First-principles data

Q: What does RPBE//rev-vdW-DF2 give for the formation of cyclo[CCHCHCHCHCH]* and OH* from C6H6* and O* on the (321) surface of molybdenum?
A: The barrier height from the separately adsorbed reactants is 1.15 eV.

Task: estimate the optB88-vdW//rev-vdW-DF2 result for the conversion of adsorbed Ru(CH2CHCHCH2) and adsorbed oxygen into adsorbed Ru(CH2CHCCH2) and adsorbed OH on Ru(10-15) (remark: the same calculation in rev-vdW-DF2 missed its lab check).
Answer: barrier height from the separately adsorbed reactants 2.10 eV